orthorhombic Nd2Rh2Al (space group #71), under 5 GPa by r²SCAN => net magnetization 1.32 μB/atom